Q: What does optB88-vdW//rev-vdW-DF2 give for SiF2N(CH3)2* dissociation into N(CH3)2* + SiF2* on the silicon-terminated (210) surface of HfSi (b < c < a setting) (remark: the same calculation in rev-vdW-DF2 missed its lab check)?
A: The energy barrier for the surface reaction from the adsorbed initial state is 0.69 eV.

Task: estimate the r2SCAN+rVV10//rev-vdW-DF2 result for the dissociation of adsorbed HCOOH to adsorbed HCO and OH on the Mo(321) surface with N(CH3)2 preadsorbed at a coverage of 3.6 nm⁻² (1.11 nm² cell) (remark: the same calculation in rev-vdW-DF2 missed its lab check on clean surfaces' barriers; only an estimate, as no saddle converged).
Answer: energy barrier for the surface reaction from the adsorbed initial state 0.15 eV, ETS − E(separately adsorbed products) 2.02 eV and ΔEa,app (covered − clean), with gas-phase reference states 0.17 eV

Task: estimate the RPBE//rev-vdW-DF2 result for the surface reaction SiCl4* → SiCl3* + Cl* over Si-terminated TaSi2(10-12) with a preadsorbed Cl density of 7.9 per nm² (1.53 nm² cell) (remark: the surface itself rearranges; the layer rearranges into a lower form than its reference; the layer has a lower arrangement that the search missed; the barrier may be too high, as the path starts above the reactants' lowest state; counts from the reactant's rearranged layer; the top may be too high, as its layer is in a higher form than the reactant's; may include a further rebuilding of the surface; DFT didn't follow the whole path; the reactant is unbound in this method, so this means little).
Answer: energy barrier for the surface reaction from the adsorbed initial state 3.22 eV

Q: What does rev-vdW-DF2 give for the surface reaction CH2CH(O)CCH_ads → CHCCH(CH)O_ads + H_ads on single-crystal Rh(100) (remark: this method missed its lab check)?
A: The energy barrier for the surface reaction from the adsorbed initial state is 0.48 eV.

Q: What does optB88-vdW//rev-vdW-DF2 give for the reaction N(CH3)2* → CH3NCH2* + H* on Si-terminated Mo3Si(110) precovered with 14.8 N per nm² (1.35 nm² cell) (remark: the same calculation in rev-vdW-DF2 missed its lab check on clean surfaces' barriers; the surface itself rearranges; the layer rearranges into a lower form than its reference; the layer has a lower arrangement that the search missed; counts from the reactant's rearranged layer; may include a further rebuilding of the surface)?
A: The energy barrier for the surface reaction from the adsorbed initial state is 1.16 eV.

Task: estimate the r2SCAN+rVV10//rev-vdW-DF2 result for the reaction Ta(NH2)Cp(CO)2* → Ta(NH2)Cp(CO)* + CO* on N-terminated ε-TaN(10-11) (remark: the same calculation in rev-vdW-DF2 missed its lab check).
Answer: energy barrier for the surface reaction from the adsorbed initial state 0.42 eV

Task: estimate the optB88-vdW//rev-vdW-DF2 result for the reaction Ni(CH2CHCH2)(Cp)* → Ni(CH2CHCH)(Cp)* + H* on Ni-terminated δ-Ni2Si(100) (axes b < a < c) precovered with 1.9 CH2CHCH2 per nm² (1.05 nm² cell) (remark: the same calculation in rev-vdW-DF2 missed its lab check on clean surfaces' barriers; the layer rearranges into a higher form than its reference, and a lower one may exist; an adsorbate's ring lies on the surface, and has nearly left its metal).
Answer: energy barrier for the surface reaction from the adsorbed initial state 0.76 eV

Task: estimate the r2SCAN+rVV10//rev-vdW-DF2 result for *CHCHC → *CHC + *CH on the Al-terminated (10-11) facet of Ni2Al3 (remark: the same calculation in rev-vdW-DF2 missed its lab check; a much lower path may exist).
Answer: energy barrier for the surface reaction from the adsorbed initial state 1.42 eV

Task: estimate the RPBE//rev-vdW-DF2 result for the reaction Al(Me-amd)(CH3)2* → Al(Me-amd)(CH3)* + CH3* on Al/Cu-terminated η2-CuAl(001) (axes b < c < a) (Me-amd: N,N'-dimethylacetamidinate).
Answer: energy barrier for the surface reaction from the adsorbed initial state 0.13 eV and ETS − E(gas-phase reactant) 0.04 eV

Task: estimate the rev-vdW-DF2 result for the surface reaction CF2O_ads → CFO_ads + F_ads on single-crystal Ir(100) (remark: this method missed its lab check).
Answer: energy barrier for the surface reaction from the adsorbed initial state 0.05 eV and ETS − E(gas-phase reactant) -0.61 eV

Q: What does r2SCAN+rVV10//rev-vdW-DF2 give for the reaction Cu(hfac)(cod)* → Cu(cyclo[CH2CH2CHCHCH2CHCHCH])(hfac)* + H* on Al/Cu-terminated θ-CuAl2(101) (cod: 1,5-cyclooctadiene, hfac: hexafluoroacetylacetonate) (remark: the same calculation in rev-vdW-DF2 missed its lab check; it probably has a faster way to split; further bonds break past the saddle)?
A: The energy barrier for the surface reaction from the adsorbed initial state is 1.38 eV and the ETS − E(gas-phase reactant) is -1.47 eV.

Q: What does RPBE//rev-vdW-DF2 give for the reaction Ru(dmpd)2* → Ru(dmpd)* + dmpd* on Ru(0001) precovered with 3.8 NH per nm² (1.59 nm² cell, dmpd: 2,4-dimethylpentadienyl) (remark: the path may rise further; only an estimate, as no saddle converged; the reactant is unbound in this method, so this means little)?
A: The energy barrier for the surface reaction from the adsorbed initial state is 0.72 eV.

Task: estimate the RPBE//rev-vdW-DF2 result for scission of surface-bound SiH3OCH(CH3)2 into surface-bound CH3CH(CH3)O and SiH3 on the Si/Ti termination of Ti5Si3(0001) (remark: the program warned about an electronic state; the barrier may be too low, as DFT didn't follow the whole path; it probably has a faster way to split).
Answer: energy barrier for the surface reaction from the adsorbed initial state 0.28 eV and ETS − E(gas-phase reactant) -1.45 eV

Task: estimate the rev-vdW-DF2 result for the reaction Ti(N(CH3)2)3(Cp)* → Ti(cyclo[CCHCHCHCH])(N(CH3)2)3* + H* on Si-terminated C54-TiSi2(111) precovered with 4.4 I per nm² (1.82 nm² cell) (remark: this method missed its lab check on clean surfaces' barriers; the layer rearranges into a higher form than its reference, and a lower one may exist).
Answer: energy barrier for the surface reaction from the adsorbed initial state 1.06 eV and ETS − E(gas-phase reactant) 0.48 eV

Task: estimate the r2SCAN+rVV10//rev-vdW-DF2 result for the reaction NH2NH* → NH2* + NH* on Pt(111) (remark: the same calculation in rev-vdW-DF2 missed its lab check).
Answer: energy barrier for the surface reaction from the adsorbed initial state 1.06 eV

Task: estimate the optB88-vdW//rev-vdW-DF2 result for the decomposition of adsorbed SiBr3CH3 to adsorbed SiBr2CH3 and adsorbed Br on the silicon-terminated (10-11) face of hexagonal MoSi2 (remark: the same calculation in rev-vdW-DF2 missed its lab check; the surface itself rearranges).
Answer: energy barrier for the surface reaction from the adsorbed initial state 0.76 eV and ETS − E(gas-phase reactant) 0.08 eV

Task: estimate the optB88-vdW//rev-vdW-DF2 result for the reaction (EtCp)* → cyclo[C(CHCH3)CHCHCHCH]* + H* on Ni/Si-terminated NiSi(010) (axes b < a < c) (remark: the same calculation in rev-vdW-DF2 missed its lab check).
Answer: energy barrier for the surface reaction from the adsorbed initial state 0.73 eV

Task: estimate the optB88-vdW//rev-vdW-DF2 result for the reaction Ni(tmeda)Cl2* → NiCl2* + tmeda* on Al/Ni-terminated NiAl(110) precovered with 11.0 H per nm² (1.64 nm² cell, tmeda: tetramethylethylenediamine) (remark: the same calculation in rev-vdW-DF2 missed its lab check on clean surfaces' barriers; only an estimate, as no saddle converged).
Answer: energy barrier for the surface reaction from the adsorbed initial state 0.67 eV

Q: What does rev-vdW-DF2 give for SiCl4* dissociation to SiCl3* and Cl* on the Co/Si-terminated CoSi(100) surface at a preadsorbed CO coverage of 3.4 nm⁻² (1.17 nm² cell) (remark: this method missed its lab check on clean surfaces' barriers; DFT didn't follow the whole path)?
A: The energy barrier for the surface reaction from the adsorbed initial state is 0.47 eV and the ΔEa,app (covered − clean), with gas-phase reference states is -0.24 eV.

Q: What does rev-vdW-DF2 give for the reaction SiH3Cl* → SiH3* + Cl* on Si-terminated PtSi(011) (axes b < a < c) precovered with 3.8 CH2CHCH2 per nm² (1.58 nm² cell) (remark: this method missed its lab check on clean surfaces' barriers; the barrier may be too high, as the path starts above the reactants' lowest state)?
A: The energy barrier for the surface reaction from the adsorbed initial state is 1.06 eV, the ETS − E(separately adsorbed products) is 1.77 eV, the ETS − E(gas-phase reactant) is 0.70 eV and the ΔEa,app (covered − clean), with gas-phase reference states is 0.59 eV.

Q: What does optB88-vdW//rev-vdW-DF2 give for the reaction Ru(CO)4* → Ru(CO)3* + CO* on Ru/Si-terminated CsCl-type RuSi(110) precovered with 10.3 H per nm² (0.97 nm² cell) (remark: the same calculation in rev-vdW-DF2 missed its lab check on clean surfaces' barriers; the layer rearranges into a higher form than its reference, and a lower one may exist; it may split as it lands; only an estimate, as no saddle converged)?
A: The energy barrier for the surface reaction from the adsorbed initial state is 0.23 eV.

Task: estimate the rev-vdW-DF2 result for the reaction Sc(N(CH3)2)* → Sc* + N(CH3)2* on Sc/Si-terminated ScSi(010) (axes c < a < b) (remark: this method missed its lab check; only an estimate, as no saddle converged).
Answer: energy barrier for the surface reaction from the adsorbed initial state 1.02 eV

Task: estimate the RPBE//rev-vdW-DF2 result for the reaction Zr(cyclo[CCHCHCHCH])(N(CH3)2)3* → Zr(N(CH3)2)3* + cyclo[CCHCHCHCH]* on Al-terminated D023-ZrAl3(110).
Answer: energy barrier for the surface reaction from the adsorbed initial state 0.74 eV

Task: estimate the rev-vdW-DF2 result for the reaction HfH(NH2)(Cp)* → HfH(NH2)* + (Cp)* on Hf/N-terminated HfN(100) (remark: this method missed its lab check; a much lower path may exist; DFT didn't follow the whole path).
Answer: energy barrier for the surface reaction from the adsorbed initial state 1.56 eV